Within r2SCAN+rVV10, the reaction O-H* + Ge2H6 → O-GeH3* + GeH4 on dehydrated a-SiO2 (1.4 free OH nm⁻², strained and exposed Si) (slab cell with a surface area of 1.45 nm²) (remark: one patch of a glass that a learned potential made; the slab has a lower form) is found to have a q_B(reacting O, TS) from Bader charge analysis of -1.46 e and a q_B(reacting H, TS) from Bader charge analysis of 0.53 e.